Simulation summary

BeTe (space group F-43m), -2.25% uniaxial strain along [110]
functional: r2SCAN meta-GGA
strain energy per atom: 4.073 meV atom⁻¹
uniaxial stress (tension positive): -2.586 GPa

Al₃P₂Sb (space group I4̄m2), ε_biax = +2% in the (001) plane, all other strains zero
functional: r2SCAN meta-GGA
strain energy per atom: 9.706 meV atom⁻¹
mean in-plane stress σ∥ (positive = tensile): 3.220 GPa

ordered Ca₂AsBr₀.₅I₀.₅ (space group R3̄m), +4.5% shear deformation between [112̄0] and [11̄00]
functional: DFT-LDA
strain energy per atom: 4.961 meV atom⁻¹
shear stress τ: 1.274 GPa

ordered InP₀.₈Sb₀.₂ (space group Imm2), -3.6% (100) biaxial strain
functional: MACE-MPA-0 (machine-learned potential)
strain energy per atom: 24.34 meV atom⁻¹
mean in-plane stress σ∥ (positive = tensile): -3.876 GPa

orthorhombic NiGe (space group Pnma), +1.5% uniaxial strain along [010]
functional: DFT (PBEsol)
remark: doubtful
strain energy per atom: 0.628 meV atom⁻¹

In₂AlNAs₂ (space group I4̄m2), +1% (001) biaxial strain
functional: MS1
strain energy per atom: 1.386 meV atom⁻¹
mean in-plane stress σ∥ (positive = tensile): 1.116 GPa

AlB₂P₃ (space group P3m1), [0001] axis strained uniaxially by -1.5%
functional: OFR2
strain energy per atom: 3.237 meV atom⁻¹
uniaxial stress (tension positive): -4.643 GPa

ordered NaSn₀.₅Ge₀.₅Cl₃ (space group R3), uniaxial strain ∥ [11̄00]: -1.5%, transverse dimensions constant
functional: r2SCAN meta-GGA
strain energy per atom: 0.300 meV atom⁻¹
uniaxial stress (tension positive): -0.221 GPa

NaHf₂N₃ (space group P3̄m1), -0.5% (0001) biaxial strain
functional: vdW-DF3-opt2
strain energy per atom: 1.067 meV atom⁻¹
mean in-plane stress σ∥ (positive = tensile): -2.417 GPa

Zn3S2Se (space group P3m1), -1.5% biaxial strain in the (0001) plane
functional: DFT-LDA
strain energy per atom: 5.019 meV atom⁻¹
mean in-plane stress σ∥ (positive = tensile): -2.541 GPa

ordered MoS₀.₅Te₁.₅ (space group P3̄m1), -2% (0001) biaxial strain
functional: rVV10
strain energy per atom: 10.09 meV atom⁻¹
mean in-plane stress σ∥ (positive = tensile): -3.415 GPa

stannite-type Cu₂HgGeS₄, +1% (110) biaxial strain
functional: PET-OMAD-S (machine-learned potential)
strain energy per atom: 1.514 meV atom⁻¹
mean in-plane stress σ∥ (positive = tensile): 1.247 GPa

aluminium antimonide (AlSb), ε_biax = +2.4% in the (110) plane, all other strains zero
functional: DFT (PBEsol)
strain energy per atom: 12.79 meV atom⁻¹
mean in-plane stress σ∥ (positive = tensile): 2.806 GPa

Y₂LuAlO₆ (space group R3̄), -1% (101̄0) biaxial strain
functional: DFT (PBEsol)
strain energy per atom: 2.082 meV atom⁻¹
mean in-plane stress σ∥ (positive = tensile): -2.805 GPa

B1 cadmium(II) selenide, +1% (001) biaxial strain
functional: HSE12
strain energy per atom: 1.780 meV atom⁻¹
mean in-plane stress σ∥ (positive = tensile): 1.214 GPa

yttrium digermanate (Y₂Ge₂O₇) (space group C2/m), -1% (001) biaxial strain
functional: r2SCAN meta-GGA
strain energy per atom: 1.617 meV atom⁻¹
mean in-plane stress σ∥ (positive = tensile): -1.848 GPa